DFT results

DFT (r2SCAN) predicts that the V_Al–Br complex in Os-Al compound OsAl [Pm-3m] (Br next to 8 Os and 6 Al) (remark: not checked against measurements; the small cell strains the interstitial, raising its energy; the lone vacancy reconstructs, with one Os atom moved from its own site to a site of Al) has a binding energy of interstitial Br to the vacancy (positive if they attract, without zero-point energy) of 5.90 eV and a binding energy of interstitial Br to the vacancy (positive if they attract, with zero-point energy) of 5.93 eV.